Calculated properties

With PET-OMat-S (machine-learned potential), we obtain for TaIr2Ni (space group P4/mmm) a K0 of 268 GPa.
With PET-OMat-S (machine-learned potential), we obtain for Ti4CN3 (space group P-3m1) a K0 of 255 GPa.
Calculations on RuAgBi2O6 (space group R3) with PBEsol yield a K0 of 77 GPa.
Calculations on CsLi2Sb (space group R-3m) with MACE-MPA-0+D3(BJ) (machine-learned potential) yield a K0 of 21 GPa.
Calculations on Be4IrGa (space group F-43m) with PBEsol yield a K0 of 190 GPa.
With PBEsol, we obtain for MgLa2N2 (space group I4/mmm) a K0 of 93 GPa.
With MACE-MPA-0 (machine-learned potential), we obtain for rubidium tellurate (space group I4/mmm) a K0 of 55 GPa.
With SOGGA11, we obtain for Sc3Rh2Pt (space group P4/mmm) a K0 of 135 GPa.